r2SCAN+rVV10 predicts that C9H15NO7S (P1) has a bulk over shear modulus of 1.76, a longitudinal sound speed of 3.91 km/s, a transverse sound speed of 2.22 km/s, a mean sound speed of 2.47 km/s, a Debye temperature of 362 K and a minimum lattice thermal conductivity of 1.1 W/(m K).
r²SCAN gives MgCdS₂ (Pmn2₁) an elastic constant (C44) of 27.9 GPa, an elastic constant (C55) of 8.7 GPa and an elastic constant (C66) of 11.6 GPa.
r2SCAN shifted to the HSE06 gap gives ScNpTiO₆ (P4₂nm) a refractive index at 589 nm (across c) of 2.20 and a refractive index at 589 nm (along c) of 2.37.
r2SCAN+U+rVV10 predicts that RbBiNiBr₆ (P312) has an electron density of states mass of 10 m_e, an effective density of conduction states at 300 K of 7.9e+20 per cm³, a distance to the next conduction band of its spin of 0.02 eV, a distance to the conduction bottom of the other spin of 1.06 eV, a hole mass of 9.6 m_e and a hole density of states mass of 12 m_e.
r²SCAN predicts that Zr₂MnIr₄Si₃ (P4̄m2) has a states at the Fermi level of 0.47 per eV per atom.
r2SCAN+U+rVV10 gives Rb4Cu3PuCl12 (Fmmm) an electrons per atom (filled shells, Rb 4p) of 6.0, a band centre from the Fermi level (filled shells, Rb 4p) of -10.26 eV, an electrons per atom (filled shells, Cu 3d) of 9.6, a band centre from the Fermi level (filled shells, Cu 3d) of -2.54 eV, an electrons per atom (filled shells, Pu 6d) of 2.3 and an electrons per atom (filled shells, Pu 5f) of 5.1.
r²SCAN gives Au₂Zn₅ (C2/c) an interband ε2 (3 eV) of 10 and an interband ε2 (5 eV) of 3.8.
r2SCAN+rVV10 gives TlNpBr4 (C2/c) a hole mass within layers of 6.2 m_e, a hole density of states mass of 6.8 m_e, an effective density of valence states at 300 K of 4.5e+20 per cm³, a distance to the next valence band of its spin of 0.00 eV and a distance to the valence top of the other spin of 1.38 eV.
r²SCAN predicts that PdCrPaO6 (P-31c) has a formation energy of -2.18 eV per atom.
r²SCAN gives Rb₃Sr₂PtO₆ (C2/m) a volume of 17.2 Å³ per atom.
r²SCAN predicts that BaLa2Ni (R3m) has a resistivity times mean free path along worst axis of 47.4 ×10⁻¹⁶ Ω m² and a spin polarisation of current of -8 %.
r²SCAN gives MgPtPuO₆ (P3̄1c) a mean Bader charge (Mg) of 1.78 e, a mean Bader charge (Pt) of 1.64 e, a mean Bader charge (Pu) of 2.62 e and a mean Bader charge (O) of -1.01 e.
r²SCAN predicts that La₂ZnAl₂ (C2/m) has a log moment slope with log volume of 2.16 and a hydrostatic bulk modulus of 52.6 GPa.
r2SCAN shifted to the HSE06 gap gives Cs₃PdF₅ (P4/mbm) an onset of direct absorption at 1 per μm of 4.75 eV, a calculated onset above band gap of 0.04 eV, an onset of direct absorption at 10 per μm of 7.20 eV, a direct absorption at 589 nm of 0.00 per μm and an efficiency of an ideal solar cell 0.5 μm thick by direct absorption of 0.0 %.
r2SCAN+rVV10 gives BaPtBiSb (Cmcm) a resistivity times mean free path along worst axis of 60.6 ×10⁻¹⁶ Ω m².
r2SCAN+rVV10 predicts that In₂GaBr₃ (Immm) has a mean Bader basin volume (In) of 31.0 Å³, a mean Bader basin volume (Ga) of 24.5 Å³ and a mean Bader basin volume (Br) of 37.7 Å³.
r²SCAN predicts that Heusler Ni₂MnGe has a bulk modulus of 174 GPa.
r2SCAN+rVV10 predicts that Li₂MgGeBr₆ (R3) has a formation energy of -1.34 eV per atom.
r²SCAN gives Zr₈NS₂ (C2/m) an absorption of a small sphere in water (400 to 700 nm) of 14 μm²/μm³ and an absorption of a small sphere in water (700 to 1350 nm) of 5.0 μm²/μm³.
r2SCAN shifted to the HSE06 gap predicts that LaTa3O9 (Pnma) has a refractive index at long wavelengths of 2.18, an electronic permittivity of 4.74, a refractive index at 589 nm of 2.23, a birefringence at long wavelengths of 0.087, a birefringence at 589 nm of 0.101 and a Abbe number of 31.
r²SCAN predicts that CaAgZnAl (F4̄3m) has a nearest neighbours (Ag–Al) of 2.92 Å and a nearest neighbours (Ca–Zn) of 2.92 Å.
r2SCAN+rVV10 predicts that KCdNpCl₆ (P3̄1c) has a site moments (Np) of 3.69 μB.
r2SCAN+rVV10 predicts that chlorine (Cmce) has a nearest neighbours (Cl–Cl) of 2.02 Å.
r²SCAN gives Ni4Zn8In (I4/mmm) a unscreened plasma energy of free electrons of 6.42 eV, a least unscreened plasma energy over polarisations of 4.73 eV, a lowest plasmon of 12.71 eV, a plasmonic quality −ε1/ε2 at 633 nm of 0.12, a sunlight absorbed by an opaque piece of 34 % and a daylight through a 10 nm film of 26 %.
r2SCAN+U+rVV10 gives K₄Cr₃Cl₁₀ (I4/mmm) a volume of 24.9 Å³ per atom.
r²SCAN gives Co₂AlGe₂ (P3̄m1) an interband ε2 (0.5 eV) of 31, an interband ε2 (0.75 eV) of 18, an interband ε2 (1 eV) of 12, an interband ε2 (1.25 eV) of 20, an interband ε2 (1.5 eV) of 20 and an interband ε2 (2 eV) of 17.
r²SCAN gives LiCeOS (P4/nmm) a magnetic moment of 0.00 μB per atom.
r2SCAN+rVV10 predicts that RbKAs3 (Fmmm) has a mean Bader charge (Rb) of 0.77 e, a mean Bader charge (K) of 0.78 e and a mean Bader charge (As) of -0.52 e.
r²SCAN gives Mg₂Ni₃Ir (R3̄m) a nearest neighbours (Ni–Ni) of 2.39 Å, a nearest neighbours (Ni–Ir) of 2.48 Å and a nearest neighbours (Mg–Ir) of 2.81 Å.
r²SCAN predicts that TaNb15 (Cmmm) has an electrons per atom (filled shells, Ta 5d) of 3.9, a band centre from the Fermi level (filled shells, Ta 5d) of -1.67 eV, an electrons per atom (filled shells, Nb 4d) of 4.2 and a band centre from the Fermi level (filled shells, Nb 4d) of -1.64 eV.
HSE06 predicts that C7H13NO8 (P21) has a calculated least direct gap of 6.32 eV and a calculated band gap with spin-orbit coupling of 6.15 eV.
r²SCAN predicts that TaIrGa (P-62m) has a resistivity times mean free path along worst axis of 36.1 ×10⁻¹⁶ Ω m².